Calculated properties

CaSiTeO₆ (P312), temperature: 300; r2SCAN; lattice thermal conductivity along the most conductive direction at 300 K (BTE, r2SCAN): 17.17 W/m·K; isotopically pure average lattice thermal conductivity at 300 K (r2SCAN, BTE): 13.78 W/m·K; 4-phonon to total scattering rate ratio for heat-carrying modes (phonon BTE, r2SCAN, 300 K): 2.8 %; r2SCAN BTE mean free path Λ_50 at 50% thermal conductivity accumulation at 300 K: 46.2 nm; a-axis lattice thermal conductivity at 300 K (r2SCAN, phonon BTE): 17.17 W/m·K; κ_L along b at 300 K (r2SCAN, phonon BTE): 17.17 W/m·K
HgSn6 (Cmcm), temperature: 300; r²SCAN+rVV10; lattice thermal conductivity along the most conductive direction at 300 K (BTE, r2SCAN): 2.02 W/m·K; isotopically pure average lattice thermal conductivity at 300 K (r2SCAN, BTE): 1.41 W/m·K; Γ_4ph/Γ_total of heat-carrying phonons (r2SCAN+vdW, 300 K): 29 %; r2SCAN BTE mean free path Λ_50 at 50% thermal conductivity accumulation at 300 K: 10.3 nm; a-axis lattice thermal conductivity at 300 K (r2SCAN, phonon BTE): 2.02 W/m·K; κ_L along b at 300 K (r2SCAN, phonon BTE): 1.33 W/m·K
RbAuAl2Te4 (P1); r2SCAN; lattice thermal conductivity along the most conductive direction at 300 K (BTE, r2SCAN): 0.32 W/m·K
AgGa₂Ge₂As₅ (C2), temperature: 300, grain: 50; r2SCAN (remark: without scattering by electrons; metallic, and in good metals electrons carry most of the heat; the lattice part leaves out scattering by electrons, so may be too high); lattice thermal conductivity along the most conductive direction at 300 K (BTE, r2SCAN): 7.94 W/m·K; isotopically pure average lattice thermal conductivity at 300 K (r2SCAN, BTE): 7.77 W/m·K; a-axis lattice thermal conductivity at 300 K (r2SCAN, phonon BTE): 7.67 W/m·K; κ_L along b at 300 K (r2SCAN, phonon BTE): 7.55 W/m·K; κ_ph ∥ c (300 K, BTE, r2SCAN): 7.89 W/m·K